Simulation summary

With transition-state theory on ωB97M-V//PBE0-D3(BJ), we obtain for the gas-phase reaction NiCp2 + NH3 → NiCp(NH2) + CpH (remark: not checked against measurements; the barrier from the reactants' complex may be much higher) a log10 of the rate per molecule in s⁻¹ under 100 Pa of the co-reactant (200 °C) of -11.9, a log10 of the rate per molecule in s⁻¹ under 100 Pa of the co-reactant (300 °C) of -9.2 and a log10 of the rate per molecule in s⁻¹ under 100 Pa of the co-reactant (400 °C) of -7.3.
With transition-state theory on PBE0-D3(BJ), we obtain for the gas-phase reaction NbBr5 + H2O → NbBr4(OH) + HBr (remark: not checked against measurements; the barrier from the reactants' complex may be much higher) a log10 of the rate per molecule in s⁻¹ under 100 Pa of the co-reactant (200 °C) of 0.4, a log10 of the rate per molecule in s⁻¹ under 100 Pa of the co-reactant (300 °C) of 0.8 and a log10 of the rate per molecule in s⁻¹ under 100 Pa of the co-reactant (400 °C) of 1.1.
Calculations on the gas-phase reaction La(OtBu)3 + NH3 → La(NH2)(OtBu)2 + tBuOH with transition-state theory on ωB97M(2)//PBE0-D3(BJ) (remark: not checked against measurements; the saddle lies below the separated products; the reactants first form a complex; the barrier from the reactants' complex may be much higher) yield a log10 of the rate per molecule in s⁻¹ under 100 Pa of the co-reactant (200 °C) of -0.7, a log10 of the rate per molecule in s⁻¹ under 100 Pa of the co-reactant (300 °C) of 1.1 and a log10 of the rate per molecule in s⁻¹ under 100 Pa of the co-reactant (400 °C) of 2.4.
Calculations on the gas-phase reaction Ru(MeCp)(dmpd) + NH3 → Ru(MeCp)(NH2) + Hdmpd (dmpd: 2,4-dimethylpentadienyl) with transition-state theory on r2SCAN-D4//PBE0-D3(BJ) (remark: not checked against measurements; the saddle lies below the separated products; the barrier from the reactants' complex may be much higher) yield a log10 of the rate per molecule in s⁻¹ under 100 Pa of the co-reactant (200 °C) of -12.9, a log10 of the rate per molecule in s⁻¹ under 100 Pa of the co-reactant (300 °C) of -8.9 and a log10 of the rate per molecule in s⁻¹ under 100 Pa of the co-reactant (400 °C) of -6.1.
Calculations on the gas-phase reaction CuCp + H2O → Cu(OH) + CpH with transition-state theory on r2SCAN-D4//PBE0-D3(BJ) (remark: not checked against measurements; the saddle lies below the separated products; the barrier from the reactants' complex may be much higher) yield a log10 of the rate per molecule in s⁻¹ under 100 Pa of the co-reactant (200 °C) of 1.6, a log10 of the rate per molecule in s⁻¹ under 100 Pa of the co-reactant (300 °C) of 2.7 and a log10 of the rate per molecule in s⁻¹ under 100 Pa of the co-reactant (400 °C) of 3.4.
With transition-state theory on ωB97M(2)//PBE0-D3(BJ), we obtain for the gas-phase reaction Al(iPr)3 + NH3 → Al(iPr)2(NH2) + C3H8 (remark: not checked against measurements; the barrier from the reactants' complex may be much higher) a log10 of the rate per molecule in s⁻¹ under 100 Pa of the co-reactant (200 °C) of 0.6, a log10 of the rate per molecule in s⁻¹ under 100 Pa of the co-reactant (300 °C) of 0.9 and a log10 of the rate per molecule in s⁻¹ under 100 Pa of the co-reactant (400 °C) of 1.0.
With transition-state theory on PBE0-D3(BJ), we obtain for the gas-phase reaction Zr(NEtMe)4 + NH3 → Zr(NH2)(NEtMe)3 + HNEtMe (remark: not checked against measurements; the barrier from the reactants' complex may be much higher) a log10 of the rate per molecule in s⁻¹ under 100 Pa of the co-reactant (200 °C) of 0.3, a log10 of the rate per molecule in s⁻¹ under 100 Pa of the co-reactant (300 °C) of 0.6 and a log10 of the rate per molecule in s⁻¹ under 100 Pa of the co-reactant (400 °C) of 0.8.
Calculations on the gas-phase reaction Cu(iPr-amd)2 + H2O → Cu(OH)(iPr-amd) + HiPr-amd (iPr-amd: N,N'-diisopropylacetamidinato) with transition-state theory on PBE0-D3(BJ)//ωB97M-V (remark: not checked against measurements; the saddle lies below the separated products; the reactants first form a complex; the barrier from the reactants' complex may be much higher) yield a log10 of the rate per molecule in s⁻¹ under 100 Pa of the co-reactant (200 °C) of 5.2, a log10 of the rate per molecule in s⁻¹ under 100 Pa of the co-reactant (300 °C) of 4.6 and a log10 of the rate per molecule in s⁻¹ under 100 Pa of the co-reactant (400 °C) of 4.2.